DFT results

GaAl$_{7}$N$_{8}$ (No. 8), C incorporated on the Al sublattice, ordered compound, not a random alloy, Wyckoff site 4b, 4 × N at d$_{avg}$ = 1.89 Å | r²SCAN with HSE06 band edges (remark: a charge may not be stable; this method missed its lab check) | q$_{min}$ (lowest stable charge state): -3 e
the reaction HfCp2(NH)* → HfCp(NH)* + (Cp)* on Hf/N-terminated HfN(100) | harmonic transition-state theory on RPBE//rev-vdW-DF2 | log10 of the backward rate constant in site⁻¹ s⁻¹ at 300 °C and unit coverages: 8.1